We ran DFT-r2SCAN on Mg2Au4ZnGe (R-3m) and found that its bandwidth of hyperbolic dispersion is 0.00 eV and its average interband contribution to Im(ε) in the 800–2500 nm range is 51.

When La3YRh8 (R3m) is calculated with DFT-r2SCAN, the bandwidth of hyperbolic dispersion is 0.00 eV and the average interband contribution to Im(ε) in the 800–2500 nm range is 56.

When Rh2Al (Cmcm) is calculated with DFT-r2SCAN, the bandwidth of hyperbolic dispersion is 0.00 eV and the average interband contribution to Im(ε) in the 800–2500 nm range is 54.

When Ti6PtSe2 (P-62m) is calculated with DFT-r2SCAN, the bandwidth of hyperbolic dispersion is 0.00 eV and the average interband contribution to Im(ε) in the 800–2500 nm range is 51.

When YPtGe (P-6m2) is calculated with DFT-r2SCAN, the bandwidth of hyperbolic dispersion is 0.00 eV and the average interband contribution to Im(ε) in the 800–2500 nm range is 16.

When V2WPd (Cmmm) is calculated with DFT-r2SCAN, the bandwidth of hyperbolic dispersion is 0.00 eV and the average interband contribution to Im(ε) in the 800–2500 nm range is 53.

We ran DFT-r2SCAN on SrGaSn3 (C2/m) and found that its bandwidth of hyperbolic dispersion is 0.00 eV and its average interband contribution to Im(ε) in the 800–2500 nm range is 49.

We ran DFT-r2SCAN on KY2Ti2O5S2 (P4/mmm) and found that its bandwidth of hyperbolic dispersion is 0.39 eV and its average interband contribution to Im(ε) in the 800–2500 nm range is 1.5.

When LaAg2Zn4 (I4/mmm) is calculated with DFT-r2SCAN, the bandwidth of hyperbolic dispersion is 0.00 eV and the average interband contribution to Im(ε) in the 800–2500 nm range is 34.

We ran DFT-r2SCAN on Ba2LaZn6 (P6/mmm) and found that its bandwidth of hyperbolic dispersion is 0.00 eV and its average interband contribution to Im(ε) in the 800–2500 nm range is 39.

When Ag5InSn (P4/mmm) is calculated with DFT-r2SCAN, the bandwidth of hyperbolic dispersion is 0.00 eV and the average interband contribution to Im(ε) in the 800–2500 nm range is 25.

We ran DFT-r2SCAN on Zr6Ir5Pd (P2/m) and found that its bandwidth of hyperbolic dispersion is 0.00 eV and its average interband contribution to Im(ε) in the 800–2500 nm range is 41.

We ran DFT-r2SCAN on Y2Ir3CuSi4 (P-4m2) and found that its bandwidth of hyperbolic dispersion is 0.00 eV and its average interband contribution to Im(ε) in the 800–2500 nm range is 45.

We ran DFT-r2SCAN on Ca3MgSc3Se8 (R-3m) and found that its bandwidth of hyperbolic dispersion is 0.00 eV and its average interband contribution to Im(ε) in the 800–2500 nm range is 0.35.

We ran DFT-r2SCAN on Au2In2Sn (Cmcm) and found that its bandwidth of hyperbolic dispersion is 0.00 eV and its average interband contribution to Im(ε) in the 800–2500 nm range is 44.

When Ta2Nb3Mo3 (Immm) is calculated with DFT-r2SCAN, the bandwidth of hyperbolic dispersion is 0.00 eV and the average interband contribution to Im(ε) in the 800–2500 nm range is 41.

We ran DFT-r2SCAN on ordered Ni2Sb0.5As0.5 (Imma) and found that its bandwidth of hyperbolic dispersion is 0.00 eV and its average interband contribution to Im(ε) in the 800–2500 nm range is 37.

We ran DFT-r2SCAN on La4AgGeO (Cmcm) and found that its bandwidth of hyperbolic dispersion is 0.00 eV and its average interband contribution to Im(ε) in the 800–2500 nm range is 31.

When Ca8IrIn2 (C2/m) is calculated with DFT-r2SCAN, the bandwidth of hyperbolic dispersion is 0.00 eV and the average interband contribution to Im(ε) in the 800–2500 nm range is 26.

We ran DFT-r2SCAN on LaY2Ir2PtZn3 (Amm2) and found that its bandwidth of hyperbolic dispersion is 0.00 eV and its average interband contribution to Im(ε) in the 800–2500 nm range is 47.

When Pd4Pt4Bi (I4/mmm) is calculated with DFT-r2SCAN, the bandwidth of hyperbolic dispersion is 0.00 eV and the average interband contribution to Im(ε) in the 800–2500 nm range is 63.

When SrAu7In2Si2 (C2/m) is calculated with DFT-r2SCAN, the bandwidth of hyperbolic dispersion is 0.00 eV and the average interband contribution to Im(ε) in the 800–2500 nm range is 39.

We ran DFT-r2SCAN on Nb4GeC2As (P-6m2) and found that its bandwidth of hyperbolic dispersion is 0.00 eV and its average interband contribution to Im(ε) in the 800–2500 nm range is 35.

When CaNiGe (C2/m) is calculated with DFT-r2SCAN, the bandwidth of hyperbolic dispersion is 0.00 eV and the average interband contribution to Im(ε) in the 800–2500 nm range is 27.